Computed values

Calculations on a configurationally random alloy of Ta<sub>5</sub>Ge<sub>0.75</sub>Ga<sub>2.25</sub> (#140) with r2SCAN yield an E<sub>form</sub> of -0.4 eV/atom. With r2SCAN, we obtain for a configurationally random alloy of Gd<sub>2</sub>Si<sub>0.5</sub>Ge<sub>0.5</sub>O<sub>5</sub> (#14) an E<sub>form</sub> of -3.3 eV/atom. Measurements on AgGaTe2 (I-42d) find a formation enthalpy of -119.6 kJ/mol, or -0.3099 eV/atom (298 K, EMF). With r²SCAN+rVV10, we obtain for chalcopyrite AgGaTe<sub>2</sub> an E<sub>form</sub> of -0.3 eV/atom. Calculations on SrCu3Sn4O12 (Im-3) with r2SCAN yield an E<sub>form</sub> of -1.7 eV/atom. With r2SCAN, we obtain for a configurationally random alloy of (La<sub>x</sub>Dy<sub>1−x</sub>)<sub>2</sub>O<sub>3</sub> (x = 0.25) (#206) an E<sub>form</sub> of -3.8 eV/atom. With r2SCAN, we obtain for ZrAs (#225) an E<sub>form</sub> of -1.3 eV/atom. With r2SCAN, we obtain for γ-Ba<sub>4</sub>Ta<sub>2</sub>O<sub>9</sub> (#176) an E<sub>form</sub> of -3.2 eV/atom. Calculations on PbTcO4Br (C2/m) with r²SCAN+rVV10 yield an E<sub>form</sub> of -1.4 eV/atom.